First-principles data

Compound	Space group	System	Theory	Mean density of states in a window of roughly ±0.4 eV centred on E_F [states/eV per atom]
WAl5	C2/c, monoclinic	Hf_W, 1 of 6 replaced	PBEsol	0.240
SrCa2LaRu	P4/mmm, tetragonal	neutral V_La, 30-atom host supercell	vdW-DF-cx	0.830